{"formula": "HgZnNi2F8", "sg": "Cmmm", "xc": "r2SCAN+U", "distance to the next valence band of its spin [eV]": 0.00}
{"formula": "US2Cl2", "sg": "C2/m", "xc": "r2SCAN+rVV10", "distance to the next valence band of its spin [eV]": 0.00}
{"formula": "K4Ce3PuS8", "sg": "R-3m", "xc": "r2SCAN+rVV10", "distance to the next valence band of its spin [eV]": 0.00, "distance to the valence top of the other spin [eV]": 0.05}
{"formula": "Rb3RuF6", "sg": "P-1", "xc": "r²SCAN", "distance to the next valence band of its spin [eV]": 0.00, "distance to the valence top of the other spin [eV]": 0.38}
{"formula": "SrGa2NpBr8", "sg": "P2/m", "xc": "r2SCAN+rVV10", "distance to the next valence band of its spin [eV]": 0.09}
{"formula": "TlMnAsI6", "sg": "P312", "xc": "r2SCAN+U+rVV10", "distance to the next valence band of its spin [eV]": 0.18}
{"formula": "Tl2NiCrF6", "sg": "I4/mmm", "xc": "r2SCAN+U", "distance to the next valence band of its spin [eV]": 1.04}
{"formula": "GaCrTi3Se8", "sg": "R3m", "xc": "r²SCAN", "distance to the next valence band of its spin [eV]": 0.00}
{"formula": "FeTi3Sb2(PO4)6", "sg": "R3", "xc": "r2SCAN+U", "distance to the next valence band of its spin [eV]": 0.03, "distance to the valence top of the other spin [eV]": 0.45}
{"formula": "AgFeBrCl3", "sg": "P1", "xc": "r2SCAN+U+rVV10", "distance to the next valence band of its spin [eV]": 0.02}
{"formula": "Ba2GaRuO6", "sg": "Fm-3m", "xc": "r²SCAN", "distance to the next valence band of its spin [eV]": 0.30}
{"formula": "Rb2BaNp2O7", "sg": "I4/mmm", "xc": "r²SCAN", "distance to the next valence band of its spin [eV]": 0.69}